Simulation summary

Q: What does HSE12s+SOC give for a (001)-cut slab of Lu2ZrO5 (slab thickness of about 11 Å, indexed in the ordered cell, Lu atoms nearest the surface replaced with Sc)?
A: The calculated electronic band gap is 5.19 eV.

Q: What does HSE12s give for a neutral In-on-Bi antisite defect in Ti5InBi2 (C2/c) (supercell size: 32 atoms)?
A: The DOS within ~0.4 eV of EF is 0.605 states/eV per atom.

Task: estimate the HSE06 result for Pt4ZnIn2Ga (Fmm2).
Answer: calculated electronic band gap 0.00 eV

Q: What does r2SCAN give for the (110) facet of ZnGaBi (F-43m) (9.3 Å slab)?
A: The CBM depth below vacuum is 3.87 eV.

Task: estimate the DSH result for AgAlSeS (I212121).
Answer: calculated electronic band gap 3.14 eV

Task: estimate the r2SCAN result for the (010) facet of ScCoP (Pnma) (7.4 Å slab).
Answer: CBM depth below vacuum 3.89 eV

Q: What does HSE06 give for the (010) facet of YHfNi2Al4 (Amm2) (6.1 Å slab)?
A: The DOS within ~0.2 eV of EF is 0.549 states/eV per atom.

Q: What does HSEsol give for Hg4SiSe6 (Cc)?
A: The calculated max. energy gap near EF is 0.655 eV and the calculated E_gap (HOMO-LUMO) is 0.655 eV.